First-principles data

Task: estimate the SevenNet-0 (machine-learned potential) result for Zr₃PtNi₂Zn₃ intermetallic in No. 189 (remark: without LO-TO splitting).
Answer: highest optical phonon frequency at Γ 193 1/cm

Q: What does MACE-MPA-0 (machine-learned potential) give for ordered W₀.₈Mo₀.₂Si₂ in No. 12 (remark: without LO-TO splitting)?
A: The highest optical phonon frequency at Γ is 403 1/cm.

Q: What does GGA-PBEsol give for Mn4CoAl5 in P4/mmm (remark: without LO-TO splitting)?
A: The highest optical phonon frequency at Γ is 381 1/cm.

Task: estimate the GGA-PBEsol result for the hafnium tantalum carbide HfTa₄C₅ in No. 87 (remark: without LO-TO splitting).
Answer: highest optical phonon frequency at Γ 658 1/cm

Task: estimate the PET-OMat-S (machine-learned potential) result for PtPdIn in C2/m (remark: without LO-TO splitting).
Answer: highest optical phonon frequency at Γ 177 1/cm

Task: estimate the SevenNet-l3i5 (machine-learned potential) result for VPd₂Zn intermetallic in No. 123 (remark: without LO-TO splitting).
Answer: highest optical phonon frequency at Γ 259 1/cm

Q: What does GGA-PBEsol give for Ca₄Pt₃Ag intermetallic in No. 166 (remark: without LO-TO splitting)?
A: The highest optical phonon frequency at Γ is 226 1/cm.

Task: estimate the GGA-PBEsol result for TaNb5W2 in I4/mmm (remark: without LO-TO splitting).
Answer: highest optical phonon frequency at Γ 239 1/cm

Task: estimate the PET-MAD-S 1.6 (machine-learned potential) result for the strontium palladium phosphide SrPdP in No. 194 (remark: without LO-TO splitting).
Answer: highest optical phonon frequency at Γ 283 1/cm

Q: What does SevenNet-0 (machine-learned potential) give for SrCF in No. 12 (remark: without LO-TO splitting)?
A: The highest optical phonon frequency at Γ is 1944 1/cm.

Task: estimate the GGA-PBEsol result for BaCu₂Ga₅ intermetallic in No. 71 (remark: without LO-TO splitting).
Answer: highest optical phonon frequency at Γ 267 1/cm

Task: estimate the EAM (force field) result for Ni₅Cu₆ intermetallic in No. 12 (remark: without LO-TO splitting).
Answer: highest optical phonon frequency at Γ 257 1/cm

Task: estimate the PET-OMAD-S (machine-learned potential) result for SrRhZn intermetallic in No. 129 (remark: without LO-TO splitting).
Answer: highest optical phonon frequency at Γ 226 1/cm

Q: What does MEAM (force field) give for MnFe₃CoNi intermetallic in No. 99 (remark: without LO-TO splitting)?
A: The highest optical phonon frequency at Γ is 267 1/cm.

Q: What does PET-OMAD-S (machine-learned potential) give for the strontium copper silicide Sr₂CuSi in No. 160 (remark: without LO-TO splitting)?
A: The highest optical phonon frequency at Γ is 270 1/cm.

Task: estimate the SevenNet-l3i5 (machine-learned potential) result for Ir₃Co₄ intermetallic in No. 166 (remark: without LO-TO splitting).
Answer: highest optical phonon frequency at Γ 317 1/cm

Task: estimate the MEAM (force field) result for Pt₂Cu₃ intermetallic in No. 84 (remark: without LO-TO splitting).
Answer: highest optical phonon frequency at Γ 196 1/cm

Task: estimate the PET-MAD-S 1.6 (machine-learned potential) result for the radium gallium arsenide RaGaAs in No. 156 (remark: without LO-TO splitting).
Answer: highest optical phonon frequency at Γ 164 1/cm

Task: estimate the GGA-PBEsol result for CaAg₃In intermetallic in No. 107 (remark: without LO-TO splitting).
Answer: highest optical phonon frequency at Γ 176 1/cm

Task: estimate the GGA-PBEsol result for PbSnSTe in No. 8 (remark: without LO-TO splitting).
Answer: highest optical phonon frequency at Γ 198 1/cm

Task: estimate the PET-OMat-S (machine-learned potential) result for CoPTe in P213 (remark: without LO-TO splitting).
Answer: highest optical phonon frequency at Γ 361 1/cm

Q: What does rigid-ion Morse (force field) give for Li₂ZnGeO₄ in No. 31 (remark: without LO-TO splitting)?
A: The highest optical phonon frequency at Γ is 858 1/cm.

Task: estimate the SevenNet-l3i5 (machine-learned potential) result for Pt₄Au₅ intermetallic in No. 139 (remark: without LO-TO splitting).
Answer: highest optical phonon frequency at Γ 119 1/cm

Task: estimate the EAM (force field) result for CoNiCu₂ intermetallic in No. 156 (remark: without LO-TO splitting).
Answer: highest optical phonon frequency at Γ 300 1/cm